monoclinic InGaZnO₄ (No. 10), (F(O)–Fᵢ) defect complex, Ga and Zn ordered in rows, charge +2, spin 1, on the O site with 2 Ga and 2 Zn at a mean 1.99 Å, about C1 symmetry, nucleus: O with 1 Ga at 1.82 Å and 2 Zn at 2.10 to 2.13 Å, 5.79 Å from the atom with the most spin by r²SCAN on HSE06 geometries (remark: the defect's images may have set the spin's place) => ¹⁷O nuclear quadrupole coupling e²Qq/h -6.03 MHz, net unpaired spin inside the atomic Voronoi polyhedron 0.446 electrons
monoclinic HfO2 (P21/c), interstitial H next to interstitial H, charge -1, spin 1/2, about Ci symmetry, nucleus: O with 4 Hf at 2.13 to 2.24 Å, 4.08 Å from the atom with the most spin, mean of 2 alike by r²SCAN on HSE06 geometries (remark: this charge is never the stable one) => ¹⁷O nuclear quadrupole coupling e²Qq/h -0.61 MHz, net unpaired spin inside the atomic Voronoi polyhedron 0.007 electrons
wurtzite ZnO, point defect Se(O), charge +1, spin 1/2, about C1 symmetry, nucleus: O with 4 Zn at 1.92 to 2.00 Å, 3.28 Å from the atom with the most spin by r²SCAN on HSE06 geometries => ¹⁷O nuclear quadrupole coupling e²Qq/h -1.31 MHz, net unpaired spin inside the atomic Voronoi polyhedron 0.021 electrons
α-quartz SiO₂ (No. 154), (As(Si)–Fᵢ) defect complex, charge -1, spin 1/2, about C1 symmetry, nucleus: O with 1 Si at 1.59 Å and 1 As at 1.85 Å, 1.85 Å from the atom with the most spin by PBEsol on HSE06 geometries (remark: this charge is never the stable one; the sign means little, as η is near 1) => ¹⁷O nuclear quadrupole coupling e²Qq/h -5.12 MHz
α-Al₂O₃, point defect As(Al), charge -3, spin 1/2, about C1 symmetry, nucleus: O with 3 Al at 1.77 to 1.91 Å and 1 As at 2.01 Å, 2.01 Å from the atom with the most spin by r²SCAN on HSE06 geometries (remark: this charge is never the stable one) => ¹⁷O nuclear quadrupole coupling e²Qq/h -1.70 MHz, net unpaired spin inside the atomic Voronoi polyhedron 0.055 electrons
monoclinic Ga₂O₃, point defect Co(Ga), charge +1, spin 1/2, on the Ga site with 6 O at a mean 2.00 Å, about Cs symmetry, nucleus: O with 1 Co at 1.87 Å and 2 Ga at 1.87 to 1.99 Å, 1.87 Å from the atom with the most spin, mean of 2 alike by PBEsol on HSE06 geometries (remark: the sign means little, as η is near 1) => ¹⁷O nuclear quadrupole coupling e²Qq/h 5.91 MHz
anatase TiO2 (I41/amd), Ge on Ti's site, charge +1, spin 1/2, about Cs symmetry, nucleus: O with 3 Ti at 1.92 to 2.00 Å, 2.72 Å from the atom with the most spin, mean of 2 alike by r²SCAN on HSE06 geometries => ¹⁷O nuclear quadrupole coupling e²Qq/h -1.00 MHz, net unpaired spin inside the atomic Voronoi polyhedron 0.049 electrons